Simulation summary

With DFT (PBEsol), we obtain for the (11-20) surface of TaWMoP<sub>3</sub> (P3m1) (9.7-Å-thick slab) a mean distance to the nearest neighbour of 2.419 Å, a distance between the film's outermost nuclei of 8.351 Å and a shortest distance between two atoms of 2.351 Å.
Calculations on the (10-10) surface of anti-CdI2-type tantalum hemicarbide (5.4-Å-thick slab) with DFT (PBEsol) yield a surface energy of 3.8 J/m2.
With DFT (PBEsol), we obtain for ordered Hf<sub>0.75</sub>Ti<sub>0.25</sub> (Imm2) a density of 11.88 g/cm³, a mean distance to the nearest neighbour of 3.009 Å, a lattice constant a of 3.106 Å, a lattice constant b of 9.785 Å, a lattice constant c of 5.365 Å and a mean distance from Hf to its 12 nearest neighbours of 3.069 Å.
With r2SCAN+rVV10, we obtain for the (110) surface of ScInN2 (P4/mmm) (6.8 Å film) a surface energy of 1.3 J/m2.
Calculations on InGaAl2As2Sb2 (Fmm2) with PBE+D3(BJ) yield a shear modulus (Hill average) of 30.96 GPa, a Young's modulus (Hill average) of 78.59 GPa, a highest zone-centre vibration of the computed cell of 337.7 cm⁻¹ and an energy of mixing from GaAlAsSb and InAlAsSb in the Pmm2 structure of -0.942 meV/atom.
With SCAN, we obtain for O substituting for N (site 2 of 4) in α-Si3N4 (P31c) (1 in 16) (remark: doubtful: it includes the strain energy of another functional's geometry) a substitution energy of 1.7 eV.
With MACE-MPA-0 (machine-learned potential), we obtain for the (001) surface of Sc<sub>2</sub>AlN<sub>3</sub> (C2/m) (17.7-Å-thick slab) a surface energy of 2.0 J/m2.
With DFT (PBE), we obtain for a thin film exposing the (110) face of InP (indium phosphide) (~8 Å thick, outermost In replaced by Y) an ionization potential of 4.4 eV.
With WC, we obtain for a 2D sheet of SbI<sub>3</sub> (antimony triiodide) an electron affinity of 4.1 eV.
Calculations on a sheet of Sn2Ge2H (with F for the outermost H) with DFT (PBE) yield a mean distance to the nearest neighbour of 2.321 Å, a height between the outermost atoms of 15.26 Å and a distance from a replaced site to the nearest atom of the rest of the film of 1.937 Å.
Calculations on the (0001) surface of Li<sub>3</sub>Bi (lithium bismuthide) (P6<sub>3</sub>/mmc) (8.5-Å-thick slab) with PBE+D3(BJ) yield an ionization potential of 2.9 eV. In experiments on Li3Bi (Fm-3m), the ionisation energy is 3.6 eV (photoemissive threshold).
Calculations on Li<sub>2</sub>TaNbO<sub>6</sub> (R3) with hybrid DFT (HSE06) yield a calculated widest gap near the Fermi level of 4.995 eV and a calculated gap between filled and empty levels of 4.995 eV.
With DFT (PBEsol), we obtain for HfSiC<sub>2</sub> (P6<sub>3</sub>mc) (remark: doubtful: it includes the strain energy of another functional's geometry) a formation energy of 0.0 eV/atom.
Calculations on ordered Sb<sub>2</sub>S<sub>1.5</sub>Te<sub>1.5</sub> (C2/m) with PET-OMat-S (machine-learned potential) (remark: doubtful: it relaxed to a cell whose proportions differ from the given one's by over 8%; without LO-TO splitting) yield a highest zone-center phonon of 240 cm-1.
With SCAN, we obtain for a neutral sulfur vacancy (VS) (site 2 of 6) in Mg<sub>2</sub>CdZn<sub>3</sub>S<sub>6</sub> (P3m1) (36-atom supercell, referenced to the pure elements) (remark: doubtful: it includes the strain energy of another functional's geometry) a formation energy of 4.2 eV.
Calculations on nickel at a substitutional site (NiCo) in beta-cobalt (sublattice concentration 1/27) with DFT (PBEsol) yield a density of states within about 0.4 eV of the Fermi level of 1.132 states/eV per atom, a spin polarisation near the Fermi level of -62.59 %, a net spin moment of the cell of 42.88 μB and a largest spin moment on one atom of 1.633 μB.
With r2SCAN+D3(BJ), we obtain for SnSi<sub>3</sub>SSe<sub>7</sub> (P1) (remark: doubtful: it includes the strain energy of another functional's geometry) a formation energy of -0.5 eV/atom.
With PBE+D3(BJ), we obtain for a 2D sheet of SbGaSe<sub>2</sub>Te (Cm) (1 layer thick) a cleavage energy of 0.3 J/m2.
With PET-MAD-S 1.6 (machine-learned potential), we obtain for the (11-20) surface of NbSi3C4 (R3m) (7.8 Å film) a surface energy of 2.5 J/m2.
With DFT (PBE), we obtain for a thin film exposing the (110) face of ordered CoGa<sub>0.5</sub>Al<sub>0.5</sub> (~8 Å thick, outermost Al replaced by In) a work function of 4.5 eV.
Calculations on the (0001) surface of hexagonal tungsten disilicide (P6<sub>2</sub>22) (4.4-Å-thick slab) with DFT (r2SCAN) yield a work function of 4.3 eV. Measurements on WSi2 (I4/mmm) find a work function of 4.7 eV (approximate mid-value of reported values).
With PW91, we obtain for nitrogen at the oxygen position (NO) in CsO (cesium peroxide) (Immm) (sublattice concentration 1/16) (remark: doubtful: it includes the strain energy of another functional's geometry) a substitution energy of 2.7 eV.
With DFT (PBEsol), we obtain for a neutral magnesium vacancy (VMg) (next to 3 In and 9 Mg) in Mg<sub>5</sub>In (P-62m) (Mg-rich limit, 36-atom supercell) a formation energy of 0.6 eV.
With PW91, we obtain for a neutral tellurium vacancy (VTe) in a sheet of HfSTe (36-atom simulation cell, biaxially strained in-plane by +2.4%) a work function of 4.6 eV.